Computed values

With LDA, we obtain for ordered ZnS₀.₅Se₀.₅ in R3m a formation energy of -0.71 eV atom⁻¹.